crystal	system	method	remark	result
TiN(100) (clean surface)	MoO2Cl2 adsorbed on a full inhibitor layer of benzaldehyde (bound by benzaldehyde → benzaldehyde*; 2.2 per nm²), less one molecule per cell,, 1.78 nm² cell	transition-state theory on rev-vdW-DF2//r²SCAN+rVV10	not checked against measurements; with estimated vibrations	activation energy for molecular desorption from the Arrhenius equation at 400 °C 3.98 eV; log10 of the rate coefficient for molecular desorption in s⁻¹ at 250 °C -19.2; log10 of the rate coefficient for molecular desorption in s⁻¹ at 400 °C -10.7; log10 of the rate coefficient for molecular desorption in s⁻¹ at 550 °C -5.3
a-Al2O3 with a surface OH coverage of 7.2 per nm²	WCl5 adsorbed on a full inhibitor layer of acetylacetone (enol) (bound by Hacac + OH* → C5H7O2* + H2O; 3.6 per nm²), less one molecule per cell,, 1.11 nm² cell	transition-state theory on r²SCAN+rVV10	not checked against measurements; one patch of a glass that a learned potential made; the slab has a lower form; with estimated vibrations	activation energy for molecular desorption from the Arrhenius equation at 400 °C 1.30 eV; log10 of the rate coefficient for molecular desorption in s⁻¹ at 250 °C 5.3; log10 of the rate coefficient for molecular desorption in s⁻¹ at 400 °C 8.1; log10 of the rate coefficient for molecular desorption in s⁻¹ at 550 °C 9.9
(2×2)-O/Ru(0001) with 1/4 ML of O at hcp sites	MoO2Cl2 adsorbed on a full inhibitor layer of butanethiol (bound by BuSH → C4H9S* + ½ H2; 5.7 per nm²), less one molecule per cell,, 1.76 nm² cell	transition-state theory on optB88-vdW//r²SCAN+rVV10	not checked against measurements; it binds more strongly between the inhibitors; rates may be too high at low temperature; the reference layer relaxed to a lower form; with estimated vibrations	activation energy for molecular desorption from the Arrhenius equation at 400 °C 0.51 eV; log10 of the rate coefficient for molecular desorption in s⁻¹ at 250 °C 11.5; log10 of the rate coefficient for molecular desorption in s⁻¹ at 400 °C 12.6
bare C54-TiSi2(001) slab	H2O adsorbed on a full inhibitor layer of acetic acid (bound by AcOH → C2H3O2* + H*; 3.2 per nm²), 1.57 nm² cell	transition-state theory on optB88-vdW//r²SCAN+rVV10	r2SCAN+rVV10 missed its lab check on layers' densities and losses; includes a rearrangement of the surface; the slab has a lower form	activation energy for molecular desorption from the Arrhenius equation at 250 °C 0.72 eV; log10 of the rate coefficient for molecular desorption in s⁻¹ at 150 °C 7.8; log10 of the rate coefficient for molecular desorption in s⁻¹ at 250 °C 9.5; log10 of the rate coefficient for molecular desorption in s⁻¹ at 350 °C 10.6; log10 of the rate coefficient for molecular desorption in s⁻¹ at 450 °C 11.3
Rh(111) (clean surface)	MoO2Cl2 adsorbed on a full inhibitor layer of (dimethylamino)trimethylsilane (bound by SiMe3(NMe2) → SiC5H14N* + ½ H2; 2.0 per nm²), less one molecule per cell,, 0.99 nm² cell	transition-state theory on r²SCAN+rVV10	not checked against measurements; r2SCAN+rVV10's magnetism here may be an artefact; with estimated vibrations	activation energy for molecular desorption from the Arrhenius equation at 400 °C 2.66 eV; log10 of the prefactor of molecular desorption in s⁻¹ at 400 °C 17.1; log10 of the rate coefficient for molecular desorption in s⁻¹ at 250 °C -8.6; log10 of the rate coefficient for molecular desorption in s⁻¹ at 400 °C -2.8; log10 of the rate coefficient for molecular desorption in s⁻¹ at 550 °C 0.8
amorphous WO3 with 4.1 OH per nm² (a model of tungsten's native oxide), carrying the product of O-H* + Ru(EtCp)(NC4H4) → O-Ru(EtCp)* + pyrrole	H2 adsorbed, 1.46 nm² cell	transition-state theory on r²SCAN+rVV10	not checked against measurements; includes a rearrangement of the surface; one patch of a glass that a learned potential made; the reference surface relaxed to a lower form	activation energy for molecular desorption from the Arrhenius equation at 250 °C 0.36 eV; log10 of the prefactor of molecular desorption in s⁻¹ at 250 °C 15.3; log10 of the rate coefficient for molecular desorption in s⁻¹ at 150 °C 10.9; log10 of the rate coefficient for molecular desorption in s⁻¹ at 250 °C 11.8; log10 of the rate coefficient for molecular desorption in s⁻¹ at 350 °C 12.3; log10 of the rate coefficient for molecular desorption in s⁻¹ at 450 °C 12.7
W(110) (clean surface)	MoCl5 adsorbed on a full inhibitor layer of phenol (bound by phenol → C6H5O* + ½ H2; 2.7 per nm²), 1.48 nm² cell	transition-state theory on r²SCAN+rVV10	not checked against measurements; with estimated vibrations	activation energy for molecular desorption from the Arrhenius equation at 400 °C 2.07 eV; log10 of the prefactor of molecular desorption in s⁻¹ at 400 °C 18.7; log10 of the rate coefficient for molecular desorption in s⁻¹ at 250 °C -1.3; log10 of the rate coefficient for molecular desorption in s⁻¹ at 400 °C 3.2; log10 of the rate coefficient for molecular desorption in s⁻¹ at 550 °C 6.0
Cu(111) (clean surface)	(2,4-dimethylpentadienyl)(ethylcyclopentadienyl)ruthenium adsorbed on a full inhibitor layer of acetylacetone (enol) (bound by Hacac → C5H7O2* + ½ H2; 2.7 per nm²), less one molecule per cell,, 1.48 nm² cell	transition-state theory on optB88-vdW//r²SCAN+rVV10	not checked against measurements; with estimated vibrations	activation energy for molecular desorption from the Arrhenius equation at 250 °C 1.19 eV; log10 of the rate coefficient for molecular desorption in s⁻¹ at 150 °C 4.7; log10 of the rate coefficient for molecular desorption in s⁻¹ at 250 °C 7.4; log10 of the rate coefficient for molecular desorption in s⁻¹ at 350 °C 9.2